Simulation summary

When monoclinic Y₇In₂Se₃ (space group C2/m) is calculated with PET-OMAD-S (machine-learned potential), the V/N is 26.3 Å3/atom. When Ge2MnReO6 (space group Fm-3m) is calculated with r²SCAN (remark: doubtful), the V/N is 11.6 Å3/atom. We ran LDA on L12 niobium trialuminide and found that its density of states N(E) averaged over approximately EF ± 0.2 eV is 0.554 states/eV per atom and its mean Fermi velocity ⟨vF⟩ is 5.309 10⁵ m/s. When tetragonal Co₂Ti₃Al₃ (space group P4/mmm) is calculated with GGA-PBEsol, the E_form is -0.47 eV per atom. When Nb2Co7 (space group C2/m) (-0.8% biaxial strain in the (100) plane) is calculated with r²SCAN, the magnetic moment per atom is 0.99 μB/atom. When tetragonal TaNi₆Si (space group P4/mmm) (at the lattice parameters of TaNi₆Ga) is calculated with LAK, the density of states N(E) averaged over approximately EF ± 0.2 eV is 0.494 states/eV per atom. When Sn2Ge2SeTe3 (space group Cmmm) is calculated with PET-OMAD-S (machine-learned potential), the frequency of the lowest Γ-point optical mode (negative values denote imaginary frequencies) is -90.73 cm-1. When K2H4CoS2O10 (space group P-1) is calculated with HSE12s, the calculated energy band gap is 6.57 eV. We ran r²SCAN on orthorhombic LuGe₃ (space group Cmcm) (at the lattice parameters of TiGe₃) and found that its average distance from each atom to its closest neighbor is 2.502 Å and its mean distance between the lutetium site and the 10 closest atoms is 2.806 Å. When monoclinic C₁₀H₂₄N₂NiO₆ (space group C2) is calculated with TASK, the magnetic moment per atom is 0.05 μB/atom. When tetragonal Ni₄SnSb (space group P4mm) (sheared by +4.5% between the [001] and [110] axes) is calculated with r²SCAN, the average distance from each atom to its closest neighbor is 2.517 Å, the min. Ni–1NN distance is 2.491 Å and the longest Ni bond length in the first coordination shell is 2.661 Å. When cubic ScTa₃ (space group Fm3̄m) is calculated with BEEF-vdW, the V/N is 19.1 Å3/atom.